Computed values

Compound, Space group, Functional, Bulk modulus B [GPa]
Eu-Cd compound EuCd₂, Imma, DFT (r2SCAN), 40
Ba₈In₆O₁₇ (barium indium oxide), C2/m, DFT (r2SCAN), 87
Rh-Pd-Zn-Al compound RhPdZnAl, P4mm, DFT (r2SCAN), 185
C₁₁H₁₇NO, C2, r²SCAN+rVV10, 10
Sr-Zn-Ga compound Sr₆ZnGa, I4/mmm, DFT (r2SCAN), 18
C10H8O6Zn, C2/c, r²SCAN+rVV10, 15
Rh-Ga compound Rh₂Ga, Pnma, DFT (r2SCAN), 226
Sc₃CuS (scandium copper sulfide), Cmcm, DFT (r2SCAN), 86
YZr3N4, Pm-3m, DFT (r2SCAN), 238
Sr₂SnS₄ (strontium tin sulfide), Ama2, r²SCAN+rVV10, 38
Sc-Ni-Pd-Ga compound Sc₃Ni₂PdGa₃, P6̄2m, DFT (r2SCAN), 120
strontium orthosilicate (Sr₂SiO₄), Fddd, DFT (r2SCAN), 92